First-principles data

* AmFr$_4$O$_4$ [C2/m]: r2SCAN+rVV10 shifted to the HSE06 gap refractive index n$_a$ at 589 nm 2.02, refractive index at 589 nm for light polarized along b 2.15, refractive index n for 589 nm light polarised normal to (001) 2.23
* C$_6$H$_8$ClCuN$_2$ [C2/c]: r2SCAN+rVV10 shifted to the HSE06 gap refractive index at 589 nm nearly parallel to a* 1.79, refractive index at 589 nm for light polarized along b 1.96, refractive index at 5° from [001] at a wavelength of 589 nm 2.51
* CdZnS2 [P3m1]: r2SCAN shifted to the HSE06 gap refractive index for 589 nm light polarised normal to the c axis 2.40, index of refraction for c-polarized light (589 nm) 2.45
* Ca3CrTa3N8 [R-3m]: r2SCAN shifted to the HSE06 gap refractive index for 589 nm light polarised normal to the c axis 3.18, index of refraction for c-polarized light (589 nm) 2.87